Calculated properties

When Ni at the Ga position in zinc-blende GaP (F-43m) (ground-state configuration in each charge state) is calculated with r2SCAN meta-GGA (remark: not checked against measurements), the relaxation volume in charge state -2 with the Fermi level at the valence band maximum is -7.8 Å^3, the relaxation volume for q = -2, E_F at the CBM is -1.6 Å^3, the dE_f/dε_∥ ((001) biaxial strain, tension positive, charge state -2, E_F = E_VBM) is 49 meV/%, the rate of change of the formation energy with uniaxial-stress tensile strain along [110], q = -2, Fermi energy at the valence band edge, lowest value over orientations is 8 meV/% and the strain coefficient of the formation energy (tension positive) for uniaxial loading along [110] with free lateral relaxation, most positive over orientations, charge -2, Fermi level at E_V is 40 meV/%. We ran HSE06 ΔSCF on r2SCAN+rVV10 geometries on a surface O atom (bonded to H and Ga, and to Hf of the adsorbate; donating an H bond to O; level with the adsorbate-free surface's top heavy atom) beside reacted Hf(NMe2)4 (split into C6H18HfN3 (on O) and C2H7N (with H from the slab, with no bond to the surface)) on GaN(10-10), with one OH on each top Ga and one H on each top N (coverage 1.01 per nm²) (remark: its lab check passed, but had no case like this; other products may be lower) and found that its E_B(O 1s) (adsorbate-free surface E_vac = 0, calibrated to one experimental line) is 536.62 eV. We ran B3LYP-D4/C-PCM on the second transition state in the aqueous cleavage of the In-O bond of [In(OH)3-OSi(OH)3]⁻ (a cluster model of a silicate of In) by HF (3 further explicit waters, etchant at 1 mol/L, a path on which the metal first binds the new group; at this point: 2 H transfers) and found that its imaginary-mode frequency ν_i (magnitude) is 1156 cm-1. When an O atom (bonded to 1 In and 3 Zn; 3.18 Å from the defect) at an O vacancy holding one H (charge +1; as H on metal; the missing O was bonded to 2 In and 1 Zn; nearest metals Zn at 2.0 Å, In at 2.1 Å, In at 2.5 Å, Zn at 2.8 Å and Zn at 3.2 Å) in amorphous In-Zn oxide (In:Zn = 1:5) is calculated with HSE06 on r2SCAN geometries (remark: such values missed their lab check; a learned potential made the glass), the nuclear quadrupole coupling constant C_Q of ¹⁷O is 2.75 MHz.